Calculated properties

amorphous InGaZnO4 of low density (5.24 g/cm³), Ga atom (bonded to 5 O at 1.83 to 2.15 Å), defect-free, quenched sample 7
functional: HSE06 on r²SCAN geometries
remark: such values missed their lab check; a learned potential made the glass
⁷¹Ga NMR quadrupolar coupling parameter C_Q: -13.3 MHz